Computed values

Calculations on an O vacancy with added H near the interface of amorphous HfO2 on amorphous Al2O3 (0.1 Å into the amorphous Al2O3 from interface 1) with HSE06 (remark: one site in one model; a metastable level; this method missed its lab check) yield a transition level above valence band of amorphous HfO2 (0/-1) of 4.55 eV.

Calculations on an O vacancy with added H and F near the a-HfO2/a-SiO2 interface (in the amorphous HfO2, 1.2 Å away from interface 1) with HSE06 (remark: one site in one model; a metastable level; this method missed its lab check) yield a transition level above valence band of amorphous HfO2 (+2/+1) of 4.54 eV and a transition level above valence band of amorphous HfO2 (+1/0) of 1.99 eV.